Computed values

## Si(100)-(2×1), with one H on each dimer atom versus methylated amorphous SiO2 (a model of SiOCH), with 2.8 Si-CH3 and 1.4 OH per nm², initial uptake of tricarbonyl(2,3-dimethylbutadiene)ruthenium with no inhibitor, precursor pressure of 10 Pa
transition-state theory on HSE06-D3(BJ)//r²SCAN+rVV10 (no better than guessing on published processes) results
remark: r2SCAN+rVV10 missed its lab check on sticking probabilities; first steps on ideal surfaces, not a film's selectivity; one patch of a glass that a learned potential made; the limits are for a further step that takes 1 s or no time; the slab may have a lower form; this approach missed its lab check on selectivity; uptake on SiOCH may be too low
log10 relative uptake rate (H-terminated Si vs. SiOCH, 250 °C, lower limit): -2.2
log10 relative uptake rate (H-terminated Si vs. SiOCH, 350 °C, lower limit): -1.5
upper limit of log10 selectivity (ratio of uptake rates) for H-terminated Si over SiOCH at 250 °C: 0.0
upper limit of log10 selectivity (ratio of uptake rates) for H-terminated Si over SiOCH at 350 °C: 1.4